Relaxed structures from a DFT study of Ga on Si's site next to Ga on Si's site in SiO2 (P3221)

They can include metastable forms and reference structures, such as a clean host or a free molecule. Learned potentials proposed many of the starting structures, and made any amorphous part.

A periodic cell (Ga2O96Si46), relaxed in r2SCAN:
144
Lattice="-12.2978 4.2601 0 -2.4596 -12.7802 0 7.3787 4.2601 10.8319" pbc="T T T"
Si -6.032 -10.605 0.022
Si -8.447 -6.272 0.025
Si -6.062 -1.987 0.006
Si -10.938 -1.882 0.055
Si -8.532 2.136 0.164
O -11.591 -5.926 0.535
O -11.902 2.433 0.508
O -4.566 -10.395 0.642
O -6.946 -6.004 0.554
O -2.135 -6 0.551
O -4.586 -1.789 0.626
O -9.496 -1.618 0.72
O -7.038 2.361 0.699
O -2.08 -11.206 1.007
O -2.1 -2.49 1.124
O -4.541 -6.782 1.152
O -7.058 -2.48 1.182
O -11.965 -2.379 1.196
O -4.553 1.653 1.194
O -9.304 -6.758 1.307
O -9.528 1.534 1.298
Si -3.475 -10.888 1.741
Si -10.827 -6.505 1.809
Si -6.009 -6.515 1.768
Si -1.17 -6.474 1.757
Si -3.562 -2.26 1.785
Si -8.508 -2.226 1.844
Si -6 1.902 1.843
Si -11.006 1.972 1.802
O -11.456 -7.868 2.408
O -6.58 -7.877 2.419
O -1.648 -7.88 2.381
O -9.055 -3.626 2.423
O -4.053 -3.636 2.471
O 0.601 -3.554 2.506
O -6.537 0.536 2.5
O -1.539 0.553 2.503
O -3.4 -9.726 2.879
O -5.965 -5.375 2.913
O -3.502 -1.122 2.928
O 1.373 -1.075 2.858
O -10.873 -5.421 3.018
O -1.202 -5.38 2.953
O -5.932 3.051 2.966
O -8.448 -1.167 3.06
Si -2.562 -8.527 3.545
Si -9.988 4.317 3.528
Si -7.517 -8.521 3.568
Si -9.951 -4.251 3.617
Si -5.034 -4.255 3.599
Si -2.568 -0.002 3.617
Si -0.287 -4.255 3.654
Si -7.524 0.007 3.66
O -8.558 -7.435 4.158
O -3.544 -7.42 4.21
O -5.963 -3.092 4.228
O -8.443 1.188 4.25
O -3.495 1.183 4.2
O 1.368 1.197 4.175
O -10.875 -3.107 4.274
O -1.256 -3.192 4.389
O -1.612 -9.08 4.733
O -9.114 3.68 4.727
O -4.106 3.684 4.748
O -8.989 -4.88 4.756
O -4.165 -4.921 4.791
O 0.702 -4.89 4.761
O -6.609 -0.594 4.84
O -1.786 -0.671 4.876
Si -8.55 -6.321 5.329
Si -3.629 -6.32 5.395
Si 1.283 -6.242 5.42
Si -6.133 -2.013 5.415
Si -8.567 2.325 5.395
Si -3.62 2.28 5.384
Si 1.332 2.296 5.361
Si -1.288 -2.056 5.536
O -7.034 -6.218 5.856
O 2.79 2.487 6.02
O -7.123 2.643 6.046
O -2.181 -6.049 6.057
O -4.711 -1.759 6.131
O -9.589 -1.66 6.1
O -2.186 2.491 6.089
O 0.177 -1.839 6.156
O -7.17 -2.558 6.512
O 2.708 -2.455 6.533
O -4.683 1.756 6.483
O 0.313 1.82 6.522
O -7.059 5.998 6.54
O -4.613 -6.824 6.586
O 0.286 -6.78 6.572
O -2.306 -2.525 6.739
Si -6.142 -6.708 7.101
Si -1.163 -6.52 7.223
Si -8.581 -2.24 7.222
Si -6.129 2.003 7.151
Si -1.124 2.033 7.216
Si 3.777 1.965 7.187
Si 1.282 -2.27 7.257
Si -3.72 -2.045 7.337
O -6.756 0.61 7.655
O -4.188 4.663 7.713
O 3.183 -7.899 7.815
O 3.232 0.591 7.832
O -1.676 -7.883 7.902
O 0.853 -3.667 7.939
O -1.553 0.646 7.915
O -6.355 -5.621 8.266
O -4.344 -3.264 8.34
O -1.085 -5.38 8.364
O 3.855 -5.446 8.439
O 1.349 -1.127 8.395
O -3.613 -0.837 8.358
O -6.009 2.984 8.436
O -1.075 3.149 8.383
O 3.847 3.059 8.374
Si 2.313 -8.561 8.997
O -5.636 -2.841 9.045
Si 2.29 0.022 9.021
Si -7.579 0.089 8.953
Si -5.081 4.185 8.98
Si -0.117 -4.297 9.069
Si -2.523 0.103 9.085
Si -0.154 4.28 9.059
Ga -5.386 -4.686 9.336
O 3.74 -3.008 9.527
O 1.358 1.187 9.639
O -6.017 5.357 9.586
O 1.367 -7.455 9.679
O -1.058 -3.159 9.717
O -3.402 1.268 9.739
O -1.118 5.407 9.708
O -6.57 -0.266 10.133
O 5.78 3.614 10.116
O 0.789 -4.966 10.227
O -1.64 -0.657 10.192
O 3.211 -0.559 10.218
O -4.107 3.723 10.187
O 0.782 3.669 10.228
O -4.194 -4.946 10.569
Si 3.766 -1.972 10.773
Ga -5.871 -1.74 10.797
Si 6.266 2.214 10.755

A periodic cell (Ga2O96Si46, charge -1, net moment 1 μB), relaxed in r2SCAN:
144
Lattice="-12.2978 4.2601 0 -2.4596 -12.7802 0 7.3787 4.2601 10.8319" pbc="T T T"
Si -8.523 -6.268 0.012
Si -3.606 -6.207 0.036
Si -10.977 -1.983 0.018
Si -8.55 2.274 0.005
O -4.633 -10.308 0.63
O -11.971 -6.058 0.641
O -4.6 -1.786 0.628
O -11.982 2.589 0.58
O -7.071 -6.013 0.663
O -2.166 -5.923 0.697
O -9.521 -1.77 0.681
O -7.092 2.494 0.655
O -2.155 -11.02 1.142
O -7.051 -2.547 1.13
O -9.519 -6.822 1.158
O -4.61 -6.75 1.184
O -2.116 -2.504 1.15
O -12.011 -2.444 1.164
O -9.556 1.806 1.179
O -4.627 1.764 1.151
Si -3.614 -10.781 1.787
Si -10.975 -6.575 1.804
Si -6.067 -6.51 1.828
Si -1.154 -6.459 1.842
Si -8.494 -2.316 1.81
Si -3.576 -2.271 1.786
Si -11.036 2.043 1.771
Si -6.077 1.993 1.811
O 0.668 -3.596 2.342
O -11.52 -7.953 2.44
O -1.678 -7.863 2.442
O -8.987 -3.731 2.401
O -4.058 -3.682 2.402
O -6.602 -7.884 2.479
O -6.58 0.605 2.461
O -1.654 0.624 2.465
O -3.542 -9.642 2.933
O -3.52 -1.144 2.949
O -10.888 -5.47 2.967
O -5.977 -5.387 2.984
O -1.098 -5.371 3.03
O -8.384 -1.218 2.994
O 1.318 -1.135 2.971
O -6.008 3.119 2.972
Si -7.552 -8.508 3.63
Si -2.607 -8.506 3.595
Si -9.984 -4.27 3.571
Si -5.002 -4.25 3.584
Si -0.212 -4.137 3.599
Si -7.482 -0.045 3.641
Si -2.617 0.017 3.614
Si -10.004 4.236 3.614
O -10.935 -3.099 4.058
O -1.194 -2.958 4.139
O -5.889 -3.044 4.16
O -3.575 1.174 4.21
O -8.5 -7.374 4.27
O -3.548 -7.377 4.255
O -8.438 1.097 4.264
O 1.38 1.136 4.26
O -1.678 -9.144 4.752
O -9.071 -4.863 4.776
O -4.083 -4.863 4.765
O 0.714 -4.549 4.819
O -6.524 -0.617 4.809
O -1.715 -0.535 4.84
O -9.074 3.591 4.765
O -4.165 3.653 4.802
Si -3.58 -6.251 5.417
Si -8.566 -6.242 5.433
Ga 1.246 -6.158 5.38
Si -5.924 -2.002 5.404
Si -1.152 -1.944 5.399
Si -8.541 2.217 5.421
Si -3.639 2.255 5.411
Si 1.298 2.263 5.415
O -9.263 -1.546 5.877
O -4.422 -1.721 5.953
O 0.331 -1.731 6.005
O -7.092 -6.024 6.051
O -2.12 -6.044 6.058
O -7.092 2.492 6.078
O -2.182 2.485 6.064
O 2.747 2.495 6.073
O -4.609 -6.73 6.568
O -6.732 -2.637 6.617
O -2.057 -2.493 6.627
O 2.754 -2.543 6.585
O -4.633 1.728 6.569
O 0.282 1.773 6.575
O -7.101 6.025 6.601
O 0.338 -6.793 6.783
Si -6.071 -6.499 7.205
Si 1.28 -2.292 7.192
Si -3.545 -2.249 7.204
Si -6.083 1.981 7.234
Si -1.174 1.994 7.229
Si 3.728 1.958 7.241
Si -1.149 -6.535 7.271
Ga -8.353 -2.398 7.314
O 3.104 -8.16 7.746
O 0.727 -3.671 7.815
O -4.1 -3.626 7.837
O 3.212 0.529 7.799
O -1.753 -7.908 7.878
O -6.607 0.607 7.883
O -1.671 0.605 7.879
O -4.111 4.889 7.851
O -5.998 -5.377 8.365
O -1.186 -5.397 8.436
O 1.349 -1.197 8.389
O -3.538 -1.144 8.389
O -5.972 3.113 8.385
O -1.126 3.096 8.41
O 3.716 2.979 8.493
O 3.774 -5.382 8.564
Si 2.223 -8.595 8.996
Si -0.18 -4.278 9.01
Si -5.054 -4.232 8.994
Si -2.608 -0.004 9.047
Si 2.284 -0.032 9.001
Si -5.037 4.265 9.017
Si -7.531 0.011 9.08
Si -0.19 4.246 9.052
O -5.991 -3.086 9.64
O 1.367 1.147 9.613
O 1.327 -7.418 9.655
O -1.066 -3.099 9.662
O 3.89 -3.048 9.706
O -3.536 1.145 9.694
O -5.976 5.41 9.654
O -1.131 5.378 9.71
O -4.129 -4.867 10.165
O 0.777 -4.896 10.159
O -6.538 -0.569 10.231
O -1.684 -0.622 10.219
O 3.208 -0.589 10.206
O 0.769 3.63 10.201
O 5.64 3.644 10.194
O -4.086 3.658 10.174
Si 1.293 -6.285 10.799
Si -6.056 -1.985 10.826
Si 1.322 2.241 10.806
Si 6.231 2.285 10.803

A periodic cell (Ga2O96Si46, charge -2), relaxed in r2SCAN:
144
Lattice="-12.2978 4.2601 0 -2.4596 -12.7802 0 7.3787 4.2601 10.8319" pbc="T T T"
Si -6.006 -10.51 0.016
Si -8.517 -6.284 0.04
Si -8.543 2.33 0.011
O -7.03 -6.01 0.62
O -2.196 -5.978 0.619
O -11.76 -5.896 0.572
O -9.573 -1.809 0.645
O -4.632 -1.768 0.642
O -7.033 2.465 0.607
O -4.555 -10.258 0.652
O -11.981 2.424 0.654
O -7.091 -2.502 1.148
O -2.165 -2.518 1.132
O -4.604 -6.771 1.159
O -12.042 -2.52 1.158
O -9.482 1.709 1.2
O -4.567 1.774 1.173
O -9.419 -6.779 1.279
O -2.088 -10.997 1.429
Si -10.947 -6.493 1.784
Si -6.06 -6.522 1.804
Si -1.21 -6.526 1.779
Si -8.548 -2.27 1.802
Si -3.613 -2.276 1.795
Si -10.948 1.97 1.807
Si -6.048 1.987 1.776
Si -3.581 -10.759 1.863
O -11.525 -7.863 2.437
O -6.598 -7.899 2.45
O -6.569 0.6 2.418
O -1.769 0.65 2.441
O -1.755 -7.875 2.464
O -9.031 -3.652 2.466
O -4.135 -3.653 2.454
O -11.457 0.582 2.467
O -1.095 -5.393 2.937
O -8.468 -1.133 2.948
O -3.667 -9.634 3.047
O -10.88 -5.436 3.033
O -6.003 -5.402 2.97
O -3.552 -1.17 2.972
O 1.383 -1.151 2.956
O -6.002 3.095 2.954
Si -7.539 -8.535 3.601
Si -2.668 -8.516 3.632
Si -9.954 -4.28 3.638
Si -5.071 -4.261 3.628
Si -0.14 -4.277 3.598
Si -7.516 0.006 3.583
Si -2.639 -0.002 3.615
Si -9.998 4.284 3.577
O -8.501 -7.412 4.24
O -1.053 -3.099 4.214
O -8.45 1.153 4.228
O -3.57 -7.365 4.306
O -10.873 -3.123 4.285
O -6.006 -3.11 4.26
O -3.594 1.098 4.306
O 1.352 1.116 4.293
O -6.573 -0.601 4.737
O -1.647 -0.601 4.741
O -9.052 3.658 4.739
O -1.694 -9.144 4.768
O -8.992 -4.88 4.791
O -4.148 -4.884 4.791
O 0.756 -4.905 4.789
O -4.146 3.618 4.763
Si -8.514 -6.292 5.407
Si 1.321 -6.266 5.448
Si -6.051 -1.97 5.418
Si -1.127 -1.984 5.385
Si -3.644 2.245 5.442
Si -8.529 2.283 5.383
Si 1.284 2.259 5.425
Si -3.64 -6.253 5.477
O -7.038 -6.129 6.007
O -4.582 -1.712 6.018
O 0.334 -1.744 6.03
O -7.072 2.544 6.021
O -2.162 -6.013 6.084
O -9.543 -1.722 6.115
O -2.187 2.48 6.093
O 2.741 2.508 6.076
O -2.117 -2.479 6.538
O -4.619 -6.8 6.632
O 0.296 -6.793 6.582
O 2.772 -2.48 6.555
O -7.086 -2.426 6.561
O -4.651 1.765 6.609
O 0.281 1.779 6.602
O -7.081 6.021 6.568
Si -1.155 -6.524 7.235
Si -3.608 -2.339 7.176
Si 1.32 -2.237 7.212
Si -6.129 1.985 7.214
Si 3.769 2.02 7.223
Si -6.112 -6.631 7.254
Si -8.507 -2.205 7.282
Si -1.176 1.998 7.26
O -4.089 -3.764 7.646
O -4.198 4.688 7.743
O -6.71 0.605 7.783
O -1.686 -7.904 7.878
O -9.037 -3.617 7.858
O 0.787 -3.609 7.869
O -1.675 0.61 7.906
O 3.259 0.64 7.888
O -1.037 -5.414 8.398
O 3.768 -5.342 8.439
O -3.511 -1.22 8.358
O 1.378 -1.104 8.366
O -6.091 3.055 8.426
O -1.105 3.131 8.413
O 3.856 3.144 8.377
O -6.2 -5.665 8.491
Si 2.36 -8.512 9.03
Si -0.119 -4.259 9.042
Ga -5.232 -4.213 9.008
Si -2.624 -0.073 9.037
Si 2.287 0.046 9.035
Si -5.091 4.191 8.993
Si -0.186 4.3 9.048
Si -7.609 0.108 9.056
O -6.336 -2.878 9.372
O 3.7 -2.926 9.516
O 1.336 1.211 9.62
O 1.42 -7.384 9.697
O -1.066 -3.145 9.71
O -3.569 1.072 9.671
O -5.997 5.354 9.651
O -1.107 5.457 9.663
O 0.841 -4.875 10.186
O -1.667 -0.654 10.205
O -4.144 3.581 10.154
O 5.733 3.605 10.179
O 0.753 3.685 10.221
O 3.162 -0.522 10.27
O -6.742 -0.223 10.335
O -4.143 -4.786 10.363
Ga -6.082 -1.861 10.806
Si 3.722 -1.948 10.801
Si -3.65 2.199 10.821
Si 6.253 2.22 10.81
Si 1.284 2.29 10.826
